Calculated properties

We ran HSE06 on MgTiIr2 (space group Fm-3m) and found that its calculated least direct gap is 0.54 eV, its calculated band gap with spin-orbit coupling is 0.16 eV and its calculated least direct gap with spin-orbit coupling is 0.16 eV.
We ran r2SCAN on Tm2In (space group P63/mmc) and found that its interband ε2 (0.5 eV) is 24, its interband ε2 (0.75 eV) is 17, its interband ε2 (1 eV) is 23, its interband ε2 (1.25 eV) is 32, its interband ε2 (1.5 eV) is 31 and its interband ε2 (2 eV) is 15.